Within GGA-PBEsol, monoclinic CaBiTe2Br (C2/m, #12) is found to have a formation energy of -1.00 eV per atom.
Ta7Si (I4/mmm) was studied in r2SCAN meta-GGA, where its density of states within about 0.2 eV of the Fermi level equals 0.959 states/eV per atom.
Within GGA-PBEsol, Rh5Cu2 (Immm) (+2.4% uniaxial strain along [001]) is found to have a volume of 13.1 Å³ per atom.
Within rev-vdW-DF2, cubic CTe2 (Pa-3, #205) (remark: doubtful: it includes the strain energy of another functional's geometry) is found to have an energy relative to the Ibam structure of 294.4 meV/atom.
tetragonal Mn2FePt2CoAl2 (P-4m2, #115) was studied in AM05 (remark: doubtful: it includes the strain energy of another functional's geometry), where its formation energy equals -0.46 eV per atom.
Zr2HgAl (P4/mmm) was studied in LAK, where its density of states within about 0.2 eV of the Fermi level equals 0.683 states/eV per atom and its mean Fermi velocity equals 4.267 10⁵ m/s.
Within r2SCAN-L, post-perovskite Fe2O3 (Cmcm, #63) is found to have a net magnetic moment of 1.80 μB per atom. Measurements on Fe2O3 (γ, spinel, Fd-3m) find a saturation moment per atom of 0.46 μB.
Within WC, tetragonal Ru2PtAl3 (P4/mmm, #123) (at 10 GPa) is found to have a density of states within about 0.2 eV of the Fermi level of 0.461 states/eV per atom.
monoclinic PdNiSn2 (P2_1/m, #11) (at 6 GPa) was studied in optB88-vdW, where its computed band gap equals 0.00 eV.
Within optB88-vdW, tetragonal BeK2F4 (I-42m, #121) is found to have a hole mass (harmonic mean over directions) of 6.955 m_e.
Within Stillinger-Weber (force field), trigonal Zn2Hg2SeTe3 (P3m1, #156) is found to have a volume of 29.6 Å³ per atom.
Within DFT-LDA, WAs (Cmcm) is found to have a density of states within about 0.4 eV of the Fermi level of 0.571 states/eV per atom.
Within GLLB-SC, trigonal Zn4S2SeTe (P3m1, #156) (-2% uniaxial strain along [0001]) is found to have a hole mass (harmonic mean over directions) of 0.327 m_e.
Within HSE06+D3, monoclinic C7H4BrNO (P2_1, #4) (at 1 GPa) is found to have a longest distance from C to its first shell of neighbours of 1.430 Å and a change in volume of -7.700 %.
hexagonal IrSb (P6_3mc, #186) was studied in PET-MAD-S 1.6 (machine-learned potential), where its bulk modulus equals 91 GPa.
rhombohedral Pt3Cu2 (R-3m, #166) (at 10 GPa) was studied in HSE06 hybrid DFT, where its density of states within about 0.2 eV of the Fermi level equals 0.467 states/eV per atom.